Formula; Space group; Case; Functional; Remark; Result
InGaP2(11-20) surface; R-3m, #166; 9.9 Å film; vdW-DF3-opt2; -; conduction band minimum below the vacuum level 4.35 eV
CoPtCu2; P4mm, #99; -; LDA; -; "D(E) averaged from about 0.4 eV below to about 0.4 eV above E_F 0.859 states/eV per atom; spin polarization P close to the Fermi level -47.91 %; largest local spin magnetic moment μ_spin 1.599 μ_B"
MgAl2Se4; R-3m, #166; freestanding sheet, 1 layer; LDA; -; E_f -0.94 eV/atom
SmOF; Pnma, #62; -; HSE12; -; largest local spin magnetic moment μ_spin 4.882 μ_B
Zr3Ag5; -; (110) thin film, about 7 Å thick, with Mg for the outermost Ag; HSE; -; E_vac − E_F 4.09 eV
Cs3ScF6; Fm-3m, #225; -; HSE; -; E_f -3.41 eV/atom
NbPd14Au; P4/mmm, #123; neutral V(Pd) defect (site 2 of 5), 32-atom cell, from the pure elements; HSE; doubtful: it includes the strain energy of another functional's geometry; defect formation enthalpy ΔH_f 1.27 eV
AgInSeSO8; Cm; -; r²SCAN; doubtful; hole effective mass (harmonic mean over directions) 4.497 m_0
Ba3SiS4O; R3m, #160; -; r²SCAN; -; "onset of the high-absorption region (α ≥ 10/μm) 3.798 eV; 589 nm reflectivity 14.36 %; refractive index n (λ = 589 nm) 2.220; k (589 nm) 0.000; refractive index n (λ = 193 nm) 2.639; k (193 nm) 1.526"
BaPdBiSb; P2_1/m, #11; neutral V(Pd) defect, 32-atom cell; HISS; -; D(E) averaged from about 0.4 eV below to about 0.4 eV above E_F 0.329 states/eV per atom
V5Se4(101) surface; I4/m, #87; 9.2 Å film; HSE; doubtful: it includes the strain energy of another functional's geometry; surface formation energy 1.34 J/m2
TlTaF6; Fm-3m; (110) surface, 10.0 Å film; HISS; -; conduction band minimum below the vacuum level 2.97 eV
Ta5W4Pt(101) surface; P4/mmm, #123; 12.7 Å film; LDA; -; E_vac − E_F 3.61 eV
TiPtCu4; F-43m, #216; Ta(Ti) defect, 1 in 4; r2SCAN+SOC; -; D(E) averaged from about 0.4 eV below to about 0.4 eV above E_F 0.449 states/eV per atom
Hf9TiIn2; P4/mmm, #123; Ta(Hf) defect (site 2 of 4), 1 in 18; MACE-MPA-0 (machine-learned potential); -; substitutional energy 0.43 eV
scheelite-type CaMoO4; -; Er(Mo) defect, 1 in 8; GGA-PBEsol; -; "a-axis lattice constant 5.242 Å; lattice parameter c 11.25 Å; ⟨d⟩ from the doped site to its 4 NNs 2.042 Å; change in average atomic volume 0.940 %"
Cs3TaO4(100) surface; I-42m, #121; 12.2 Å film; r2SCAN+D3(BJ)-ATM; -; VBM depth below vacuum 4.59 eV
ZrSe; Cmcm, #63; -; GGA-PBEsol; -; elastic Debye temperature θ_D 408.4 K
BaCaMgMoO6; F-43m, #216; -; WC; doubtful: the cell and its end members may not have kept one structure; Ba2MgMoO6–Ca2MgMoO6 mixing energy (Fm-3m endmembers as reference) 16.57 meV per atom
Cs2HOCl; P2_1/m, #11; -; WC; without LO-TO splitting; highest Γ-point phonon frequency 3544 1/cm
ZrTi3C2; P-3m1, #164; -; HSE; -; D(E) averaged from about 0.4 eV below to about 0.4 eV above E_F 0.529 states/eV per atom
FeCoPI; Pmm2, #25; freestanding sheet, 2 layers; GGA-PBEsol; -; D(E) averaged from about 0.2 eV below to about 0.2 eV above E_F 0.634 states/eV per atom
KTlO(010) surface; C2/m, #12; 7.2 Å film; MACE-MPA-0 (machine-learned potential); -; surface formation energy 0.24 J/m2
CaLa2Ir; R-3m, #166; -; PET-OMAD-S (machine-learned potential); -; lowest optical phonon frequency at Γ (imaginary shown as negative) 44.52 1/cm
CsRb3Se12; P1, #1; -; PET-OMat-S (machine-learned potential); -; E_f -0.53 eV/atom
HgZnSeTe(110) surface; Pmn2_1, #31; 7.7 Å film; WC; -; VBM depth below vacuum 5.39 eV
HfZrCoAs; -; (100) thin film, about 10 Å thick (on the ordered crystal's own axes); HSE; -; E_vac − E_F 3.96 eV
MgMnSi(100) surface; P4/nmm, #129; 9.5 Å film; BEEF-vdW; -; E_vac − E_F 4.47 eV
Y6BiO12; R-3, #148; -; HSE; doubtful: a reported test of magnetic order or of stability may not show what is said of it; D(E) averaged from about 0.4 eV below to about 0.4 eV above E_F 0.468 states/eV per atom
phi-AgIn2; I4/mcm; Sc substituting for Ag, 1 in 8; r²SCAN; -; substitutional energy -0.52 eV
TaNb3Fe8; R3m, #160; Co(Fe) defect (site 2 of 4), 1 in 32; r²SCAN; -; "a-axis lattice constant 4.869 Å; lattice parameter c 23.82 Å; ⟨d⟩ from the doped site to its 6 NNs 2.431 Å; change in average atomic volume -0.056 %"
TiPt2Cu; P4/mmm; (110) surface, 6.8 Å film; LDA; -; D(E) averaged from about 0.2 eV below to about 0.2 eV above E_F 0.433 states/eV per atom